DFT results

crystal	functional	resistance-area product [fΩ m²]
a (11-23) grain boundary in Ru with S for its roomy atom	LDA (CP2K, on a learned potential's structure)	0.9055
Σ11 (113) coincidence site lattice (CSL) boundary in Cu	r²SCAN (CP2K, on a learned potential's structure)	0.06252
Σ5(210) grain boundary in copper with sulfur replacing the host atom at both the large-volume and the small-volume site	LDA (SIESTA, on a learned potential's structure, single-ζ)	2.785
Ru (10-14) GB (form 2) + tight-site vacancy	LDA (SIESTA, on a learned potential's structure, single-ζ)	0.5952
Σ5(100) twist GB of Mo with its tight lattice site vacant	LDA (SIESTA, on a learned potential's structure, single-ζ)	1.165
Mo Σ13(510) GB with interstitial S at site 1	LDA (SIESTA, on a learned potential's structure, single-ζ)	0.7617